Task: estimate the rVV10 result for C18H19Cl2FeN6O3S2 in Cc (remark: doubtful: the run may have ended in a false, metastable or unconverged electronic or spin state).
Answer: E_f -0.21 eV per atom